Computed values

TASK run on half-Heusler ZrPdGe (space group No. 216), Nb-for-Zr substitution (Nb_Zr), on 1 of 8 sublattice sites finished: theoretical largest energy gap near the Fermi level = 0.944 eV, theoretical energy gap between occupied and unoccupied states = 0.000 eV
PBE0 run on triclinic Cl11 F1 I2 Rb2 (space group No. 1), middle dopant pair (remark: doubtful: the cells may differ in a second way, such as a distortion that only some of them made, so their differences needn't come from the stated change) finished: theoretical largest energy gap near the Fermi level = 3.472 eV, theoretical energy gap between occupied and unoccupied states = 3.472 eV